Computed values

Formula; Case; Functional; Remark; TS Mo···O distance (bond cleavage) [angstrom]; q_Bader(ads) at the TS [e]; Zero-point vibrational energy correction to the forward reaction barrier [eV]
the reaction MoO2Cl2* → MoOCl2* + O* on Mo(110) precovered with 10.7 Si per nm²; 1.12 nm² cell; rev-vdW-DF2; "the barrier may be too high, as the path starts above the reactants' lowest state; the saddle has no imaginary mode on a rigid slab; the surface itself rearranges"; 2.74; -1.69; -0.01